Calculated properties

| compound | symmetry | case | theory | result |
|---|---|---|---|---|
| C8H14O4 | P1 | - | rVV10 | distance from C to its farthest first-shell neighbor 1.542 angstrom |
| post-aragonite CaCO3 | Pmmn | - | r2SCAN | distance from C to its farthest first-shell neighbor 1.302 angstrom |
| C6H6In2F2O4 | P-1 | - | r2SCAN+D3(BJ) | distance from C to its farthest first-shell neighbor 1.397 angstrom |
| C4H6O2 | P2_1/c | P = 6 GPa | HSE06+D3 | distance from C to its farthest first-shell neighbor 1.487 angstrom; relative change in volume ΔV/V0 -21.26 % |
| C10H14O4Pt | P-1 | - | r2SCAN+rVV10 | distance from C to its farthest first-shell neighbor 1.497 angstrom |
| C40H24S2 | P-1 | at 2 GPa | rVV10 | distance from C to its farthest first-shell neighbor 1.487 angstrom; relative change in volume ΔV/V0 -9.530 % |
| C9H6FeO8 | P-1 | at 1 GPa | r2SCAN+D3(BJ) | distance from C to its farthest first-shell neighbor 1.342 angstrom; relative change in volume ΔV/V0 -7.236 % |
| Zr6CN4O | C2 | under biaxial strain of +1.5% in the (001) plane | r2SCAN | distance from C to its farthest first-shell neighbor 2.299 angstrom; ε⊥ (normal to the (001) plane) -1.085 % |
| C2Cl4N3P | Cmcm | +1.5% biaxial strain in the (010) plane | HSE06+D3 | distance from C to its farthest first-shell neighbor 1.332 angstrom; ε⊥ (normal to the (010) plane) -0.979 % |
| C8H7BrO2 | P-1 | at 8 GPa | r2SCAN+D3(BJ) | distance from C to its farthest first-shell neighbor 1.452 angstrom; relative change in volume ΔV/V0 -23.32 % |
| C18Br6 | Fdd2 | P = 3 GPa | r2SCAN+D3(BJ) | distance from C to its farthest first-shell neighbor 1.383 angstrom; relative change in volume ΔV/V0 -14.53 % |
| C3Si | Pmma | - | HSE06 | distance from C to its farthest first-shell neighbor 1.823 angstrom |